Simulation summary

| Formula | Method | Remark | Result |
|---|---|---|---|
| I4/mmm MoSi2(001) on P-1 HfZrO4(001) [baddeleyite (001)], fit 2 | r²SCAN+rVV10 | this method failed a lab check: work of separation | interfacial work of separation 1.59 J/m^2 |
| Fd-3m NdPt2(100) on Fm-3m TiN(100) | r²SCAN+rVV10 | - | interfacial work of separation 1.73 J/m^2; d$_{min}$ (film–substrate) 2.16 Å; work function of NdPt$_2$ minus that of TiN 1.51 eV |
| Ag(100) [Fm$\bar{3}$m] on MgB$_4$(101) [Pnma], coincidence cell 2 | r²SCAN+rVV10 | this method failed a lab check: work of separation | interfacial work of separation 1.83 J/m^2 |
| Fm-3m ZrN(100) on R-3m KLaTe2(10-14) | r²SCAN+rVV10 | this method failed a lab check: work of separation | interfacial work of separation 0.862 J/m^2 |
| Ti$_2$O$_3$(11$\bar{2}$0) [R$\bar{3}$c] on LuPd(100) [Pm$\bar{3}$m] | r²SCAN+rVV10 | - | interfacial work of separation 2.50 J/m^2; d$_{min}$ (film–substrate) 2.11 Å; work function of Ti$_2$O$_3$ minus that of LuPd 0.147 eV |
| Nb$_5$N$_6$(0001) [P6$_3$/mcm] on ScAl$_3$(111) [Pm$\bar{3}$m] | r²SCAN+rVV10 | - | interfacial work of separation 2.09 J/m^2; d$_{min}$ (film–substrate) 2.96 Å; work function of Nb$_5$N$_6$ minus that of ScAl$_3$ -0.806 eV |
| Ti(0001) [P6$_3$/mmc] on CuAu$_3$(111) [Pm$\bar{3}$m] | r²SCAN+rVV10 | - | interfacial work of separation 4.35 J/m^2; d$_{min}$ (film–substrate) 2.76 Å; work function of Ti minus that of CuAu$_3$ -0.303 eV |
| YPt$_2$(111) [Fd$\bar{3}$m] on Ru(0001) [P6$_3$/mmc] | r²SCAN+rVV10 | - | interfacial work of separation 4.23 J/m^2; d$_{min}$ (film–substrate) 2.72 Å; work function of YPt$_2$ minus that of Ru -0.206 eV |
| F-43m BAs(111)B on Fd-3m Ge(111) | r²SCAN+rVV10 | - | interfacial work of separation 1.84 J/m^2; d$_{min}$ (film–substrate) 2.02 Å; interface dipole barrier -0.118 eV |
| AlP(100) [F$\bar{4}$3m] on LaCuOSe(102) [P4/nmm] | r²SCAN+rVV10 | - | interfacial work of separation 1.25 J/m^2; d$_{min}$ (film–substrate) 1.77 Å; interface dipole barrier 1.58 eV |
| Re(0001) on WO3(010) (monoclinic tungsten trioxide structure) | r²SCAN+rVV10 | this method failed a lab check: a work of adhesion's change between two substrates | interfacial work of separation 1.24 J/m^2; W$_{adh}$ (upper limit 2 × metal surface energy) 1.24 J/m^2; angle of contact 128 degrees |
| Im-3m Ta(100) on Fm-3m TaN(100) | r²SCAN+rVV10 | - | interfacial work of separation 3.06 J/m^2; d$_{min}$ (film–substrate) 2.20 Å; work function of Ta minus that of TaN 0.786 eV |